Computed values

compound	space group	system	method	remark	result	measured
Sc3Ru2Pt	P4/mmm	-	r²SCAN	-	formation energy -0.91 eV/atom	-
MgPdGa	-	(10-10)-oriented slab, film thickness ~8 Å, plane indexed on the ordered lattice, In replacing the outermost Ga atoms	HSE	-	work function 4.20 eV	-
rutile (titanium dioxide)	-	(001) face, film thickness 7.4 Å	HSE	-	electron affinity 3.50 eV	TiO2 (rutile, P42/mnm): electron affinity 4 eV (single crystal, derived from Au barrier height, assuming effective mass 9 m0, Au Schottky barrier)
Y<sub>2</sub>PtZn<sub>3</sub>	Pmm2	V<sub>Zn</sub><sup>0</sup> (next to 2 Pt and 1 Zn), calculated in a cell of 24 atoms	r²SCAN	-	mean outward shift of the defect site's first shell of neighbours 0.023 Å; largest shift of a host atom 0.154 Å	-
Ti<sub>4</sub>CuZn	-	(110)-oriented slab, ~10 Å thick, outermost Cu replaced by Ni	HSE	-	theoretical band gap 0.00 eV	-
La<sub>6</sub>Pd<sub>9</sub>Au<sub>3</sub>Si<sub>2</sub>Sb<sub>10</sub>	P2	dopants on mutually distant sites	HSE	doubtful: it includes the strain energy of another functional's geometry	interaction energy of the pair (negative for attraction) -0.087 eV	-
BaTiNiAs<sub>2</sub> (100) surface	I-4m2	film thickness 10.0 Å	r²SCAN	-	mean distance to the nearest neighbour 2.595 Å; distance between the film's outermost nuclei 8.303 Å; shortest distance between two atoms 2.328 Å	-
HfAgCuIn (110) surface	F-43m	film thickness 11.5 Å	r²SCAN	-	surface energy 1.32 J/m2	-
CsReCl6	R-3	(11-20) surface, 4.7 Å film	HSE12s	doubtful: this k-mesh is coarse for a metal	ionization potential 7.64 eV	-
Pd<sub>7</sub>CuAs<sub>2</sub> (100) surface	I4/mmm	film thickness 4.0 Å	GGA-PBEsol	-	work function 4.72 eV	-
Co4Pt5Cu	P4/mmm	-	r²SCAN	-	lattice constant a 2.692 Å; lattice constant c 18.45 Å; density 15.83 g/cm³; mean distance to the nearest neighbour 2.639 Å; shortest distance between two atoms 2.617 Å	-
CaScHf<sub>2</sub>N<sub>4</sub>	Imma	-	r²SCAN	-	lattice constant a 6.464 Å; lattice constant b 6.540 Å; lattice constant c 9.193 Å	-
Sc2CrSbO8	Cmmm	neutral Sc vacancy, 24-atom cell	DFT-LDA	doubtful	net spin moment of the cell 0.097 μB; largest spin moment on one atom 0.018 μB	-
Zr2Ni2Sb	P4/mbm	(101) surface, 9.6 Å film	HSEsol	-	work function 3.49 eV	-
Ag2RhBr6	P-31m	-	HSE12s	-	density of states within about 0.4 eV of the Fermi level 0.727 states/eV per atom	-
InCoSb	F-43m	-	HSE	-	density of states within about 0.4 eV of the Fermi level 0.470 states/eV per atom	-